DFT results

According to HSE06, an ultrathin sheet of ThTe2I2 [C2/m] (layer count 1) has a theoretical band gap of 2.23 eV.